First-principles data

compound & system & functional & remark & energy cost of dividing into two surface-bound clusters with 3 and 3 atoms [eV] \\
\hline
a 6-atom Nb cluster on TiN(111), with a full layer of O in the places of the next N & lowest form found, unreacted with the surface & r2SCAN+rVV10 & this method missed its lab check; a larger cell may hold a lower, longer shape; rests on an intact structure that is metastable against reacting with the surface; an idealized termination & 1.36 \\